Computed values

KO$_4$Se (P-1)
functional: HISS
mean atomic volume: 17.9 Å³/atom

HfN$_4$NbZr$_2$ (I4/mmm)
functional: PET-OMat-S (machine-learned potential)
heat of formation: -1.60 eV per atom

Rb2GeSeTe (P21/m)
functional: r²SCAN
mean atomic volume: 40.6 Å³/atom

Br$_6$NO$_2$P (C2/m)
functional: rVV10
average distance from the Br site to the atoms in its nearest-neighbour shell: 2.436 Å